## amorphous InGaZnO<sub>4</sub> with a low mass density of 4.75 g cm⁻³, O atom (neighbours Zn at 1.85 Å (which has 3 O), In at 2.06 Å (5 O), In at 2.15 Å (5 O); 3.59 Å from the defect) at an O vacancy holding one H (charge 0; as H on metal; the missing O was bonded to 2 In and 1 Zn; nearest metals In at 1.6 Å, Zn at 2.4 Å, In at 2.4 Å, Ga at 3.0 Å and In at 3.7 Å)
HSE06 on r2SCAN geometries results
remark: not checked against measurements; a learned potential made the glass; it may ionize in a larger cell; this form is never the stable one in HSE06
isotropic ¹⁷O hyperfine constant a<sub>iso</sub>: -57.9 MHz
¹⁷O HFC tensor principal value of least magnitude: -45.9 MHz
principal ¹⁷O HFCC (middle in magnitude): -46.5 MHz
¹⁷O hyperfine tensor eigenvalue of greatest magnitude: -81.3 MHz